1. ZrS2 (I4_1/amd): AM05 (remark: doubtful: it includes the strain energy of another functional's geometry) ΔE (vs. P42/nmc phase) -98.80 meV atom⁻¹